DFT results

When Cd5SSeTe3 (No. 8) is calculated with r2SCAN, the theoretical bandgap energy is 0.8 eV.
When NiSi2P3 (No. 44) ([001] axis strained by +3%, remaining dimensions unchanged) is calculated with r2SCAN, the theoretical bandgap energy is 0.0 eV.
We ran HSE06 on FeIrSe3 (No. 36) (using the FeCoSe3 cell parameters) and found that its theoretical bandgap energy is 0.0 eV.
When RaSr2RhO5 (No. 71) (using the BaSr2RhO5 cell parameters) is calculated with HSE06, the theoretical bandgap energy is 0.0 eV.
When CdCoF5 (No. 71) (spin-paired calculation) is calculated with SCAN, the theoretical bandgap energy is 1.2 eV.
We ran revM06 on ThRhAs (F-43m) (on the lattice of ThRhSb) and found that its theoretical bandgap energy is 2.1 eV.
When B2 CoSi (+0.8% uniaxial strain parallel to [001]) is calculated with r2SCAN, the theoretical bandgap energy is 0.0 eV.
We ran HSE06+D3 on C6H16CoN10O8 (No. 2) (+3.6% (001) biaxial strain, out-of-plane dimension fixed) and found that its theoretical bandgap energy is 5.0 eV.
When CaAgAsS4 (No. 82) (I-4 configuration, 78% heteroatomic pairs) is calculated with PBEsol (remark: doubtful: the cells may differ in a second way, such as a distortion that only some of them made, so their differences needn't come from the stated change), the theoretical bandgap energy is 0.7 eV.
We ran M06-HF on C18H10F3NO6S4 (No. 2) (at 3 GPa) and found that its theoretical bandgap energy is 6.6 eV.
We ran HSE06+D3 on AlPGeS (P3m1) (on the lattice of AlPSiS) and found that its theoretical bandgap energy is 1.7 eV.
We ran SOGGA on Heusler FeCo2Ge (No. 225) (-2% (110) biaxial strain) and found that its theoretical bandgap energy is 0.0 eV.